First-principles data

## freestanding (101)-oriented HfO<sub>2</sub> thin film 12 cation layers thick, cut from the ferroelectric orthorhombic Pca2_1 phase, c as polar axis, positive polar surface functionalized with OH⁻ and negative one with H⁺, areal density 1 per 36 Å² each
r2SCAN+rVV10 results
remark: not checked against measurements
average bond length d<sub>avg</sub> of O coordinated to 2 metal atoms at the surface with negative polarization charge: 1.97 Å
mean Bader charge on O atoms coordinated to 2 cations on the negatively poled surface: -1.25 e
average bond length d<sub>avg</sub> of O coordinated to 3 metal atoms at the surface with negative polarization charge: 2.14 Å
mean Bader charge on O atoms coordinated to 3 cations on the negatively poled surface: -1.32 e
average M–(μ_2-OH) bond length at the P− surface: 2.22 Å
average net Bader charge of 2-fold cation-coordinated OH at the negative polar surface: -0.70 e

## the reaction Ru(chd)(CO)3* + O* → Ru(chd)(CO)2* + CO2* on Ru(10-11), chd: 1,3-cyclohexadiene
harmonic transition-state theory on optB88-vdW//rev-vdW-DF2 results
remark: the same calculation in rev-vdW-DF2 missed its lab check on barriers; only an estimate, as no saddle converged
log10 of the forward rate constant in s⁻¹ at 200 °C, per site at unit coverages: -3.7
log10 of the forward rate constant in s⁻¹ at 300 °C, per site at unit coverages: -0.7
log10 of the forward rate constant in s⁻¹ at 400 °C, per site at unit coverages: 1.4
log10 of the reverse rate constant in s⁻¹ at 300 °C, per site at unit coverages: 6.6